Q: What does DFT (PBE) give for CoIr (C2/m)?
A: The calculated Eg is 0.00 eV.

Task: estimate the PBE+D3(BJ) result for a 2D sheet of Bi2Sb2Se3Te3 (#8) (2 monolayers).
Answer: calculated Eg 0.47 eV

Q: What does PBE0@PBE give for a (010)-oriented surface of In4GaAlN6 (#8) (film 15.3 angstroms in thickness)?
A: The calculated Eg is 2.29 eV.

Task: estimate the DFT (PBEsol) result for GaAl2As2Sb (P3m1).
Answer: calculated Eg 0.00 eV

Task: estimate the DFT (PBE) result for Rb2Sn2Cl5Br (#65).
Answer: calculated Eg 0.66 eV

Q: What does PBE0@PBE give for a thin (11-20)-oriented layer of lithium thiogallate (thickness ≈ 8 Å, indices referred to the ordered cell)?
A: The calculated Eg is 3.96 eV.

Task: estimate the r2SCAN meta-GGA result for rhombohedral LaAlO3 (R-3c).
Answer: calculated Eg 4.39 eV
When it is measured, the band gap is 5.6 eV (perovskite).

Task: estimate the r2SCAN meta-GGA result for NaCuHf2Se5 (#63).
Answer: calculated Eg 0.83 eV

Task: estimate the DFT (PBE) result for Cd2Hg3Se2Te3 (#8).
Answer: calculated Eg 0.00 eV

Task: estimate the DFT (PBEsol) result for a thin (001)-oriented layer of hafnium disilicide (about 9 Å thick, with zirconium in place of the outermost hafnium).
Answer: calculated Eg 0.00 eV

Q: What does DFT-LDA give for InAlN2 (#33)?
A: The calculated Eg is 1.79 eV.
In experiments on Al0.5In0.5N (alloy, wurtzite, P63mc), the optical gap is 2.56 eV (film, sputtered on sapphire, degenerate n-type 10^20-10^21 cm-3, Burstein-Moss shifted).

Q: What does PBE0@PBE give for gallium phosphide (remark: doubtful: the step to a band edge, which was taken from another method's bands, may not hold here)?
A: The calculated Eg is 2.98 eV.
Experimentally, it has a band gap of 2.26 eV (approximate).

Task: estimate the HSE06@PBE result for ZnSn2O5 (Cmcm).
Answer: calculated Eg 2.49 eV

Task: estimate the AM05 result for YAl5N6 (#12).
Answer: calculated Eg 1.88 eV

Q: What does DFT (PBEsol) give for a (110)-oriented surface of half-Heusler MnPtSb (film 8.8 angstroms in thickness)?
A: The calculated Eg is 0.00 eV.

Q: What does DFT (PBE) give for a (11-20)-oriented surface of HgCdSeTe (#160) (film 9.1 angstroms in thickness)?
A: The calculated Eg is 0.97 eV.